Computed values

Q: What does DFT-r2SCAN give for the (001) surface of TiV2N (P4/nmm)?
A: The ΔE_CO* (r2SCAN) is -0.79 eV.

Task: estimate the DFT-HSE06 result for ScB3O6 (#5).
Answer: calculated Eg 6.21 eV

Task: estimate the DFT-r2SCAN result for the (10-10) facet of Zr5Sn3C (#193).
Answer: electron work function 4.29 eV

Q: What does r2SCAN+rVV10 give for Hf2Ti3Ge4 (#62)?
A: The calculated density is 8.78 g/cm3, the formation energy ΔEcp relative to the most competing phases is -63 meV per atom, the cohesive energy of the solid is 5.78 eV per atom and the density of states at the Fermi level is 0.50 per eV per atom.